DFT results

gaseous CrOF2, name: difluorooxochromium by binary-encounter-Bethe (BEB) theory on Hartree-Fock orbitals with an ωB97M-V threshold (remark: not checked against measurements; Hartree-Fock's electronic state may differ from DFT's) → total electron-impact ionization cross section Q_ion(100 eV) 5.69 Å², total electron-impact ionization cross section Q_ion(200 eV) 5.41 Å², total electron-impact ionization cross section Q_ion(500 eV) 3.69 Å², total electron-impact ionization cross section Q_ion(1000 eV) 2.38 Å²
gaseous AlOF, name: fluorooxoaluminium by binary-encounter-Bethe (BEB) theory on Hartree-Fock orbitals with an ωB97M-V threshold (remark: not checked against measurements) → total electron-impact ionization cross section Q_ion(100 eV) 5.41 Å², total electron-impact ionization cross section Q_ion(200 eV) 4.55 Å², total electron-impact ionization cross section Q_ion(500 eV) 2.81 Å², total electron-impact ionization cross section Q_ion(1000 eV) 1.74 Å²
gaseous AlH2(SH), name: dihydrido(sulfanyl)aluminium by binary-encounter-Bethe (BEB) theory on Hartree-Fock orbitals with an ωB97M-V threshold (remark: not checked against measurements) → total electron-impact ionization cross section Q_ion(100 eV) 7.22 Å², total electron-impact ionization cross section Q_ion(200 eV) 5.29 Å², total electron-impact ionization cross section Q_ion(500 eV) 2.91 Å², total electron-impact ionization cross section Q_ion(1000 eV) 1.72 Å²
gaseous SF5, name: sulfur pentafluoride by binary-encounter-Bethe (BEB) theory on Hartree-Fock orbitals with an ωB97M-V threshold (remark: not checked against measurements) → total electron-impact ionization cross section Q_ion(100 eV) 6.80 Å², total electron-impact ionization cross section Q_ion(200 eV) 6.54 Å², total electron-impact ionization cross section Q_ion(500 eV) 4.47 Å², total electron-impact ionization cross section Q_ion(1000 eV) 2.88 Å²
gaseous Zn(O2CH)2, name: bis(formato)zinc by binary-encounter-Bethe (BEB) theory on Hartree-Fock orbitals with an ωB97M-V threshold (remark: not checked against measurements) → total electron-impact ionization cross section Q_ion(100 eV) 10.9 Å², total electron-impact ionization cross section Q_ion(200 eV) 9.83 Å², total electron-impact ionization cross section Q_ion(500 eV) 6.51 Å², total electron-impact ionization cross section Q_ion(1000 eV) 4.18 Å²
gaseous GeFCl2, name: dichlorofluorogermyl radical by binary-encounter-Bethe (BEB) theory on Hartree-Fock orbitals with an ωB97M-V threshold (remark: not checked against measurements) → total electron-impact ionization cross section Q_ion(100 eV) 9.21 Å², total electron-impact ionization cross section Q_ion(200 eV) 7.38 Å², total electron-impact ionization cross section Q_ion(500 eV) 4.36 Å², total electron-impact ionization cross section Q_ion(1000 eV) 2.65 Å²
gaseous Si(OMe)3(O2CH), name: (formato)trimethoxysilane by binary-encounter-Bethe (BEB) theory on Hartree-Fock orbitals with an ωB97M-V threshold (remark: not checked against measurements) → total electron-impact ionization cross section Q_ion(100 eV) 18.6 Å², total electron-impact ionization cross section Q_ion(200 eV) 15.8 Å², total electron-impact ionization cross section Q_ion(500 eV) 9.71 Å², total electron-impact ionization cross section Q_ion(1000 eV) 6.00 Å²
gaseous TaCl4(OtBu), name: (tert-butoxo)tetrachlorotantalum by binary-encounter-Bethe (BEB) theory on Hartree-Fock orbitals with an ωB97M-V threshold (remark: not checked against measurements; its ionization threshold is unsure; Hartree-Fock's electronic state may differ from DFT's) → total electron-impact ionization cross section Q_ion(100 eV) 25.8 Å², total electron-impact ionization cross section Q_ion(200 eV) 20.6 Å², total electron-impact ionization cross section Q_ion(500 eV) 12.1 Å², total electron-impact ionization cross section Q_ion(1000 eV) 7.35 Å²